First-principles data

Q: What does rev-vdW-DF2//r2SCAN+rVV10 give for (benzene)(1,3-cyclohexadiene)ruthenium adsorbed on a full inhibitor layer of aniline (bound by aniline → C6H6N* + ½ H2; 5.4 per nm²), less one molecule per cell, on pristine Cu(111) (supercell area of 1.48 nm²) (remark: not checked against measurements)?
A: The molecular adsorption energy (negative if bound) is -0.59 eV.